DFT results

According to DFT-r2SCAN, rhombohedral Mg9Sc2Y (R-3m) has a mean Bader basin volume (Y) of 23.7 Å³, a mean Bader basin volume (Sc) of 19.1 Å³ and a mean Bader basin volume (Mg) of 16.7 Å³.

According to r²SCAN+rVV10, monoclinic PtAg2NaBr8 (P2/m) has a mean Bader basin volume (Na) of 9.2 Å³, a mean Bader basin volume (Ag) of 19.2 Å³, a mean Bader basin volume (Pt) of 16.0 Å³ and a mean Bader basin volume (Br) of 32.2 Å³.

At the DFT-r2SCAN level, Heusler InAu2Tm shows a mean Bader basin volume (Tm) of 14.5 Å³, a mean Bader basin volume (Au) of 24.2 Å³ and a mean Bader basin volume (In) of 18.5 Å³.

At the DFT-r2SCAN level, hexagonal Al2Cu4ZrHf (P-6m2) shows a mean Bader basin volume (Hf) of 14.3 Å³, a mean Bader basin volume (Zr) of 14.3 Å³, a mean Bader basin volume (Cu) of 17.9 Å³ and a mean Bader basin volume (Al) of 10.2 Å³.

According to DFT-r2SCAN, Ir2PdZn6 (P-31m) has a mean Bader basin volume (Ir) of 19.1 Å³, a mean Bader basin volume (Pd) of 17.1 Å³ and a mean Bader basin volume (Zn) of 11.3 Å³.

According to DFT-r2SCAN, tetragonal Al2Au2Ca (I4/mmm) has a mean Bader basin volume (Ca) of 14.3 Å³, a mean Bader basin volume (Au) of 34.7 Å³ and a mean Bader basin volume (Al) of 8.8 Å³.

According to DFT-r2SCAN, orthorhombic Pt2Ca3P3 (Cmcm) has a mean Bader basin volume (Ca) of 13.4 Å³, a mean Bader basin volume (Pt) of 25.7 Å³ and a mean Bader basin volume (P) of 23.6 Å³.

At the r²SCAN+U level, orthorhombic Fe2CaO4 (Cmcm) shows a mean Bader basin volume (Ca) of 10.7 Å³, a mean Bader basin volume (Fe) of 7.7 Å³ and a mean Bader basin volume (O) of 12.2 Å³.